First-principles data

1. AgBi2CuO2Se2 in P-4m2, holes: HSE06 + spin-orbit coupling maximum S²σ/τ at 300 K for abs(S) ≥ 100 μV/K 26 ×10¹⁰ W/(m K² s)
2. cubic YRhTe in #216: HSE06 + spin-orbit coupling relaxation-time-normalized electrical conductivity of the undoped crystal at 600 K 0.0014 ×10¹⁸ per Ω m s, relaxation-time-normalized electrical conductivity of the undoped crystal at 900 K 0.040 ×10¹⁸ per Ω m s
3. tetragonal neodymium oxytelluride in #139: r2SCAN (remark: 4f levels left out) theoretical minimum direct band gap 2.65 eV, theoretical energy gap including spin-orbit interaction 1.87 eV, theoretical direct band gap with SOC 2.38 eV
4. rhombohedral chromium borate in #167: r2SCAN+U max. phonon frequency 1367 cm-1, maximum longitudinal phonon frequency at the Gamma point 1360 cm-1, phonon band center 578 cm-1, Debye temperature from the mean lattice vibrational frequency 1109 K, maximum phonon gap 273 cm-1, vibrational energy at 0 K 107.5 meV atom⁻¹
5. orthorhombic divanadium phosphide in #62: r2SCAN Drude plasma frequency 3.7 eV, root-mean-square Fermi velocity 0.32 ×10⁶ m/s, logarithmic average phonon frequency ω_log 25 meV, ħω̄_2 28 meV, electron-phonon coupling constant λ times mean square phonon energy 450 meV², phonon energy ħω where cumulative λ(ω) reaches λ/2 24 meV
6. NiSi(BO3)2 in R-3: r2SCAN+U rms displacement of O along c at 298 K 0.069 Å, √⟨u_⊥c²⟩ of O at 298 K 0.056 Å
7. trigonal BaMg2FeH8 in #164, electrons in the conduction band: HSE06 + spin-orbit coupling Seebeck coefficient at 600 K and a carrier concentration of 1e+18 cm⁻³ -652 μV K⁻¹, Seebeck coefficient at 600 K and a carrier concentration of 1e+19 cm⁻³ -454 μV K⁻¹, Seebeck coefficient at 600 K and a carrier concentration of 1e+20 cm⁻³ -260 μV K⁻¹, Seebeck coefficient at 600 K and a carrier concentration of 1e+21 cm⁻³ -95 μV K⁻¹
8. PtAsP in P213: r2SCAN (remark: signs depend on the cell's orientation) electro-optic tensor element r41 0.26 pm/V
9. monoclinic FeNbTe3 in #11, 300 K: r2SCAN+rVV10 a-axis phonon thermal conductivity κph 1.6 W/mK, lattice thermal conductivity κl in the b direction 7.5 W/mK, κ_lat (c axis) 4.5 W/mK
10. YWC2 in Pnma: HSE06 + spin-orbit coupling relaxation-time-normalized electrical conductivity of the undoped crystal at 300 K 210 ×10¹⁸ per Ω m s, relaxation-time-normalized electrical conductivity of the undoped crystal at 600 K 210 ×10¹⁸ per Ω m s, relaxation-time-normalized electrical conductivity of the undoped crystal at 900 K 210 ×10¹⁸ per Ω m s
11. cubic La4Pd12Cu in #229: r2SCAN resistivity ρ at 300 K 10 μΩ cm
12. BaAu2SiSe3S in P1, at 300 K: r2SCAN+rVV10 median vg of heat-carrying phonons along the direction of lowest κ 0.79 km/s, median phonon lifetime (heat-carrying modes, minimum-κ direction) 10 ps